DFT results

Q: What does r2SCAN+rVV10//rev-vdW-DF2 give for the surface reaction between RuCl2(CO)3* and Zn(C2H5)* giving Zn(C2H5)Cl* and RuCl(CO)3* on ruthenium (0001) (remark: the same calculation in rev-vdW-DF2 missed its lab check; only an estimate, as no saddle converged; a reactant or product has no intact minimum)?
A: The ΔE‡ from the separately adsorbed reactants is 0.84 eV.

Q: What does optB88-vdW//rev-vdW-DF2 give for cyclo[C(CH2CH3)(O)CCHCHCHCH](ads) + O(ads) → cyclo[C(CH2CH3)(O)CCCHCHCH](ads) + OH(ads) on Mo(321) (remark: the same calculation in rev-vdW-DF2 missed its lab check)?
A: The ΔE‡ from the separately adsorbed reactants is 1.37 eV.

Task: estimate the rev-vdW-DF2 result for the reaction Rh(acac)(cod)* + O* → Rh(acac)* + cyclo[CH(O)CH2CH2CHCHCH2CH2CH]* on Rh(211) (acac: acetylacetonate, cod: 1,5-cyclooctadiene) (remark: this method missed its lab check; the saddle is only one stage's, and another may be higher; a much lower path may exist; DFT didn't follow the whole path).
Answer: ΔE‡ from the separately adsorbed reactants 2.87 eV